Computed values

At the the study of a defect (r2SCAN, against HSE06's band edges) level, B at the Si position (B_Si) in AgCuHgSiSe4 [I-4] shows a defect formation energy for a midgap Fermi level, minimized over the allowed atomic chemical potentials of 1.06 eV. According to r2SCAN+rVV10, the (10-11) facet of lanthanum silver tin selenide La3AgSnSe7 [P63] (remark: may be polar) has a specific surface energy of 0.78 J m⁻².